Calculated properties

amorphous SiCN:H dielectric whose H atomic fraction is 39% (represented by Si36N22C28H54), reaction Si-C + HCl → Si-Cl + H-C of one molecule with one Si-C bond, at one 1.92 Å bond picked for a low transition state, with the attacked Si bonded to 2 N and 2 C, and the leaving C to 1 H and 3 Si at angles of 93°, 102° and 146° to the bond, before the molecule comes | r2SCAN+rVV10 (remark: the glass is a bond-switching model) | attacked-Si Bader charge: 2.87 e | q_Bader(leaving C): -2.11 e
Si27C18O45H54 supercell representing low-k OSG (SiCOH) with 2 terminal methyls per 3 Si, reaction Si-CH3 + HBr → Si-Br + CH4 of one molecule with one Si-CH3 bond, at one 1.85 Å bond picked for a low product, with the attacked Si bonded to 3 O and 1 C, and the leaving C to 3 H and 1 Si at angles of 111°, 111° and 111° to the bond, before the molecule comes | r2SCAN+rVV10 (remark: the glass is a bond-switching model) | attacked-Si Bader charge: 3.16 e | q_Bader(leaving C): -0.72 e